TmHCl2 in P63/mmc, No. 194 was studied in optB86b-vdW (remark: 4f moments left out), where its net sheet magnetisation of a free-standing layer equals 0 μB per nm².